CoMnTi₂ [P4/mmm] was studied in r²SCAN, where its occupation n_3d per Ti atom equals 2.9, its occupied Ti 3d band centre relative to EF equals -1.99 eV, its occupation n_3d per Mn atom equals 6.0, its occupied Mn 3d band centre relative to EF equals -1.37 eV, its occupation n_3d per Co atom equals 7.9 and its occupied Co 3d band centre relative to EF equals -2.24 eV.